Computed values

rutile GeO2(110) surface [P42/mnm, No. 136], film 6.3 angstroms in thickness / PBE / ionisation energy 8.03 eV
WMoO6 [Pm], sheet, 2 layers / HSE06@PBE (remark: doubtful) / ionisation energy 9.88 eV
GeSi3 [Cmcm], (001) surface, 7.8 Å film, hydrogen-capped / PBE / ionisation energy 4.70 eV
orthorhombic BiSeI(010) surface [Pnma, No. 62], film 8.4 angstroms in thickness / PBE+D3(BJ) / ionisation energy 5.74 eV; vs experiment: BiSeI (Pnma): ionisation energy = 6.3 eV (approximate, BiOI contamination on sample surface)
Na2HgO2 [I4/mmm], (110) surface, 9.8 Å film / PBE / ionisation energy 4.79 eV
CoSbS [P213], (001) surface, 8.6 Å film / PBEsol / ionisation energy 4.76 eV
monoclinic CdHg2Zn3Se6(010) surface [Cm, No. 8], film 12.7 angstroms in thickness / HSE06@PBE / ionisation energy 6.15 eV
beta-Ge3N4(0001) surface, film 6.2 angstroms in thickness / HSE06@PBE / ionisation energy 7.01 eV
trigonal ordered InSe0.5S0.5 [P-3m1, No. 164], isolated sheet, 1-layer / HSEsol (remark: doubtful) / ionisation energy 6.89 eV
rhombohedral ordered In0.5Ga0.5S0.5Se0.5 [R3m, No. 160], isolated sheet, thickness of 2 layers / LDA (remark: doubtful) / ionisation energy 5.37 eV
InGaAl2N4 [I-4], (100) surface, 4.6 Å film / HSEsol / ionisation energy 4.86 eV
β-Si3N4 [P63/m], (0001) surface, 4.4 Å film / PBE / ionisation energy 5.84 eV